Computed values

Crystal  System  Method  Remark  G(top) − G(bottom) at 25 °C for the two points that set the ωB97M-V barrier [kJ/mol]
neutral aqueous hydrolysis of Ge(OH)₂F–OGe(OH)₃ (a cluster mimicking GeO₂) at the Ge–O bond  associative pathway in pure water, 3 extra explicit H2O  B3LYP-D4/C-PCM  this method missed its lab check  7.0
reaction in which OH⁻, accompanied by N(CH₃)₄⁺, splits the Si–N bond of the silicon nitride model fragment SiF₃-NHSiH₃ in an aqueous medium  reactants plus 3 explicit H2O, preformed etchant complex conc. 1 M, associative mechanism  B3LYP-D4/C-PCM  this method missed its lab check; ωB97M-V's Si-N barriers are far below those from measured etch rates  62.1
Si-Ge bond oxidation in an aqueous medium with H₂O₂ as the oxidizing agent (SiGe represented by a SiH(GeH₃)₂-GeH₃ cluster)  single-step oxidation in 1 M etchant, 3 extra water molecules treated explicitly  B3LYP-D4/C-PCM  this method missed its lab check; ωB97M-V's barriers for Ge and SiGe are far above those from measured etch rates  128.9
the aqueous oxidation of the Si-C bond of Si(OH)3-CH2SiH3 (a cluster model of SiC or SiCO) by HO2⁻  3 further explicit waters, etchant at 1 mol/L, multistep oxidation  B3LYP-D4/C-PCM  this method missed its lab check  116.5
aqueous cleavage of the Al-O bond of [Al(OH)3-OSi(OH)3]⁻ (a cluster model of a silicate of Al) by F⁻  explicit solvation by 3 further H2O, 1 mol dm⁻³ etchant, mechanism in which the metal first coordinates the new ligand  B3LYP-D4/C-PCM  this method missed its lab check; continuum solvation is poor at so high a charge; the metal has fewer neighbors than in many solids, so may react far more easily than its film; the metal may hold too few waters; ωB97M-V's barriers on metals are below measured ones; forms with a further bridge, which can be much lower, were left out  49.5
the aqueous cleavage of the Si-Ge bond of SiH2(GeH3)-GeH3 (a cluster model of SiGe) by HO2⁻ (keeping its O-O bond)  3 further explicit waters, etchant at 1 mol/L, associative path  B3LYP-D4/C-PCM  this method missed its lab check; ωB97M-V's barriers for Ge and SiGe are far above those from measured etch rates  43.0
neutral aqueous hydrolysis of SiH(GeH₃)F–GeH₃ (a cluster mimicking SiGe) at the Si–Ge bond  associative pathway in pure water, 3 extra explicit H2O  B3LYP-D4/C-PCM  this method missed its lab check; ωB97M-V's barriers for Ge and SiGe are far above those from measured etch rates  84.8
the aqueous cleavage of the Sn-O bond of Sn(OH)3-OSi(OH)3 (a cluster model of a silicate of Sn) by HCl  3 further explicit waters, etchant at 1 mol/L, its parts already together, a path on which the metal first binds the new group  B3LYP-D4/C-PCM  this method missed its lab check; the metal has fewer neighbors than in many solids, so may react far more easily than its film; the metal may hold too few waters; ωB97M-V's barriers on metals are below measured ones; forms with a further bridge, which can be much lower, were left out  45.0
the aqueous cleavage of the Si-O bond of SiF3-OSO2OH (a cluster model of SiO2 in sulfuric acid) by acid hydrolysis with H3O⁺  3 further explicit waters, etchant at 1 mol/L, associative path  B3LYP-D4/C-PCM  this method missed its lab check; a lower path may exist; probably too high, as the hydronium must stay beside the bond  12.9
the aqueous cleavage of the Si-O bond of Si(OSiH3)3-OSiH3 (a cluster model of SiO2) by acid hydrolysis with H3O⁺  3 further explicit waters, etchant at 1 mol/L, associative path  B3LYP-D4/C-PCM  this method missed its lab check; the vibrations don't confirm a saddle; probably too high, as the hydronium must stay beside the bond  105.1
the aqueous cleavage of the Ge-Ge bond of Ge(OGeH3)3-GeH3 (a cluster model of germanium under its native oxide) by OH⁻  3 further explicit waters, etchant at 1 mol/L, associative path  B3LYP-D4/C-PCM  this method missed its lab check; ωB97M-V's barriers for Ge and SiGe are far above those from measured etch rates  84.1
aqueous cleavage of the Si-Si bond of SiH(OH)-SiH2 in the ring SiH(OH)(SiH2)4 (a cluster model of amorphous silicon) by F⁻  extra explicit waters: 3, etchant: 1 M, mechanism: associative  B3LYP-D4/C-PCM  this method missed its lab check  63.5
aqueous reaction Al(OH)₂(H₂O)-OSi(OH)₃ + HCl (Al–O cleavage, Al silicate cluster model)  pathway with the new ligand coordinating to the metal first, 3 additional explicit waters, preformed etchant complex at 1 mol/L  B3LYP-D4/C-PCM  this method missed its lab check; the metal has fewer neighbors than in many solids, so may react far more easily than its film; the metal may hold too few waters; ωB97M-V's barriers on metals are below measured ones; forms with a further bridge, which can be much lower, were left out  55.0
Si–N bond-breaking reaction of Si(NH₂)₂F-NHSiH₃ (a cluster representing silicon nitride) with HF and H₃PO₄ in water  reactants plus 3 explicit H2O, preformed etchant complex conc. 1 M, associative mechanism  B3LYP-D4/C-PCM  this method missed its lab check; probably overstates the barrier, as another protonated group would leave first; ωB97M-V's Si-N barriers are far below those from measured etch rates  41.4
reaction of the F⁻ anion with SiF₃–OSiH₃ (model compound for SiO₂) that cleaves the Si–O linkage in water  extra explicit waters: 3, etchant: 1 M, mechanism: associative  B3LYP-D4/C-PCM  this method missed its lab check; rough, as its top isn't a saddle  43.2